DFT results

cubic MgRuPdSn (No. 216) / DFT (r2SCAN) / Sn 5p electron count per atom (filled states): 2.9 / centre of gravity of the occupied Sn 5p states with respect to the Fermi energy: -4.27 eV
rhombohedral ZnNiAl₄O₈ (No. 160) / r²SCAN+U / Weiss constant θ: -13 K